| crystal | symmetry | system | functional | remark | result |
|---|---|---|---|---|---|
| ordered Si$_{0.5}$Sn$_{0.5}$ | No. 186 | uniaxial strain ε = +1% along [1$\bar{1}$00] | PBEsol | - | strain-induced change in total energy 0.863 meV atom⁻¹; uniaxial stress (tension positive) 0.980 GPa |
| ordered Ga$_{0.75}$Al$_{0.25}$As | No. 121 | uniaxial strain ε = +3% along [100] | GFN1-xTB (tight binding) | - | strain-induced change in total energy 3.602 meV atom⁻¹; uniaxial stress (tension positive) 1.685 GPa |
| GeSi$_2$N$_4$ | No. 6 | +1% biaxial (100) strain at constant perpendicular cell length | PBEsol | doubtful | strain-induced change in total energy 3.104 meV atom⁻¹ |
| Ba2ZrTiO6 | Fm-3m | -1.2% uniaxial strain along [001] | rigid-ion Morse (force field) | - | strain-induced change in total energy 1.203 meV atom⁻¹; uniaxial stress (tension positive) -2.389 GPa |
| ordered CdW$_{0.5}$Mo$_{0.5}$O$_4$ | No. 3 | uniaxial strain ε = -2.4% along [001] | PBE | - | strain-induced change in total energy 3.281 meV atom⁻¹; uniaxial stress (tension positive) -3.303 GPa |
| Ca$_3$Ga$_2$O$_5$Cl$_2$ | No. 139 | uniaxial strain ε = +1% along [110] | SevenNet-0+D3(BJ) (machine-learned potential) | - | strain-induced change in total energy 0.809 meV atom⁻¹; uniaxial stress (tension positive) 1.856 GPa |
| ordered ZnS$_{0.5}$Te$_{0.5}$ | No. 156 | -2.25% biaxial (11$\bar{2}$0) strain at constant perpendicular cell length | Stillinger-Weber (force field) | - | strain-induced change in total energy 17.00 meV atom⁻¹; mean biaxial stress (tension positive) -5.271 GPa |
| Sn$_6$C$_5$ | No. 12 | +2.25% shear, axes [010] and [001] | PET-OMat-S (machine-learned potential) | - | strain-induced change in total energy 1.644 meV atom⁻¹; shear stress σ$_s$ 1.463 GPa |